Computed values

compound	symmetry	system	theory	remark	result
Ba2AgMg4Al3	P-4m2	-	DFT (LDA)	-	formation energy -0.10 eV/atom
Fe6Ga2N	P4/mmm	-	DFT (LDA)	doubtful: it includes the strain energy of another functional's geometry	formation energy -0.28 eV/atom
B2 NiMn	Pm-3m	-	DFT-PBEsol	-	magnetic moment 2.16 μB/atom
V2TiZr2N5	R3m	-1.5% strain applied along the [0001] axis	DFT-PBEsol	-	density of states within about 0.2 eV of the Fermi level 0.508 states/eV per atom; energy relative to the unstrained cell 2.164 meV/atom; uniaxial stress, positive in tension -4.543 GPa
MgCd2ZnS4	P-42m	constrained to the MgCd2ZnSe4 lattice	GAM	-	bulk modulus 23 GPa
MnZn3S2Te2	R-3m	-	PET-OMat-S (machine-learned potential)	-	volume 20.4 Å³/atom
CsZnP	P-6m2	-	r2SCAN+D3(BJ)+SOC	-	volume 27.7 Å³/atom
Mn2PtPdNi2	P4/mmm	-	DFT-r2SCAN	-	formation energy -0.26 eV/atom